Calculated properties

r²SCAN+SOC gives the (11$\bar{2}$0) face of Ti$_{3}$TaC$_{2}$N$_{2}$ (R$\bar{3}$m) (slab thickness = 7.6 Å) a density of states within about 0.2 eV of the Fermi level of 0.396 states/eV per atom.

LDA predicts that Mg$_{3}$Y$_{3}$Zn$_{2}$Al (P$\bar{6}$2m) has a density of states within about 0.2 eV of the Fermi level of 0.578 states/eV per atom.

r2SCAN predicts that the (11$\bar{2}$0) face of RuIrPd (P3m1) (slab thickness = 8.1 Å) has a density of states within about 0.2 eV of the Fermi level of 1.224 states/eV per atom.

HSE06 predicts that the (100) face of SrZn$_{2}$Ge$_{2}$ (P4/nmm) (slab thickness = 8.7 Å) has a density of states within about 0.2 eV of the Fermi level of 0.252 states/eV per atom.

r2SCAN gives NaReF$_{6}$ (Fm$\bar{3}$m) a density of states within about 0.2 eV of the Fermi level of 0.962 states/eV per atom, a spin polarisation near the Fermi level of 100 % and a largest spin moment on one atom of 1.149 μB.

HSE06+D3(BJ) predicts that PtV$_{2}$Se$_{6}$ (C2/m) has a density of states within about 0.2 eV of the Fermi level of 0.331 states/eV per atom, a spin polarisation near the Fermi level of 48.84 % and a largest spin moment on one atom of 1.571 μB.

PBEsol gives the (010) surface of RhGeO4 (Cmmm) (12.6 Å film) a density of states within about 0.2 eV of the Fermi level of 0.511 states/eV per atom.

HSE06 gives the (010) face of Au$_{3}$Sn$_{2}$Bi (P2$_{1}$/m) (slab thickness = 8.4 Å) a density of states within about 0.2 eV of the Fermi level of 0.349 states/eV per atom.

PBEsol gives Pt$_{3}$Ni$_{5}$ (P4/mmm) a density of states within about 0.2 eV of the Fermi level of 1.558 states/eV per atom, a spin polarisation near the Fermi level of -60.39 %, a shear modulus (Hill average) of 103.7 GPa, a Young's modulus (Hill average) of 272.6 GPa, an elastic constant C11 of 405.2 GPa and an elastic constant C12 of 158.3 GPa.

r2SCAN predicts that the (110) surface of IrRhIn2 (Fm-3m) (9.1 Å film) (remark: doubtful) has a density of states within about 0.2 eV of the Fermi level of 0.495 states/eV per atom.

HSE06 gives the (010) face of YZr$_{5}$N$_{6}$ (C2/m) (slab thickness = 9.7 Å) a density of states within about 0.2 eV of the Fermi level of 0.272 states/eV per atom.

PBEsol predicts that LaAuAs (P3m1) has a density of states within about 0.2 eV of the Fermi level of 0.669 states/eV per atom, a mean Fermi velocity of 3.579 10⁵ m/s, a shear modulus (Hill average) of 44.63 GPa, a Young's modulus (Hill average) of 115.0 GPa, an elastic constant C11 of 178.5 GPa and an elastic constant C12 of 74.80 GPa.

r²SCAN+SOC predicts that Ta$_{8}$Nb (I4/mmm) has a density of states within about 0.2 eV of the Fermi level of 1.350 states/eV per atom.

LDA gives MoRuAl (I4mm) a density of states within about 0.2 eV of the Fermi level of 0.523 states/eV per atom and a mean Fermi velocity of 4.350 10⁵ m/s.

r²SCAN+rVV10 predicts that Heusler TaNi$_{2}$Al has a density of states within about 0.2 eV of the Fermi level of 0.547 states/eV per atom and a mean Fermi velocity of 3.751 10⁵ m/s.

vdW-DF3-opt1 predicts that NbMoRuC (P$\bar{6}$m2) has a density of states within about 0.2 eV of the Fermi level of 0.618 states/eV per atom.

N12 gives Mn$_{3}$B$_{4}$ (Immm) a density of states within about 0.2 eV of the Fermi level of 0.631 states/eV per atom, a spin polarisation near the Fermi level of 17.13 % and a largest spin moment on one atom of 1.883 μB. In experiments on it, the ordered moment is 2.92 μB (orthorhombic, for Mn, 4.2 K, Mn I site).

HSE06 predicts that the (110) face of CoB (I4$_{1}$/amd) (slab thickness = 4.1 Å) has a density of states within about 0.2 eV of the Fermi level of 0.185 states/eV per atom.

PBEsol predicts that PdAuSb$_{2}$ (P$\bar{3}$m1) has a density of states within about 0.2 eV of the Fermi level of 0.422 states/eV per atom and a mean Fermi velocity of 7.519 10⁵ m/s.

rev-vdW-DF2 predicts that a 2D form of Ni$_{2}$SnTe$_{2}$ (P6$_{3}$/mmc) (layer number N = 1) has a density of states within about 0.2 eV of the Fermi level of 0.543 states/eV per atom.

HSE12s gives a film with its surfaces parallel to the (10$\bar{1}$0) planes of Y$_{6}$GaAs$_{2}$ (thickness t ≈ 14 Å (ordered-cell indices), Sc substitution at the outermost Y sites) a density of states within about 0.2 eV of the Fermi level of 0.790 states/eV per atom.

r2SCAN predicts that the (100) face of LaPdGeN (P4/nmm) (slab thickness = 7.9 Å) has a density of states within about 0.2 eV of the Fermi level of 0.473 states/eV per atom.

PBEsol predicts that the (110) surface of Mg2ScZn (P4mm) (13.3 Å film) has a density of states within about 0.2 eV of the Fermi level of 0.811 states/eV per atom.

LDA predicts that Pt3Ga (I4/mcm) has a density of states within about 0.2 eV of the Fermi level of 0.542 states/eV per atom.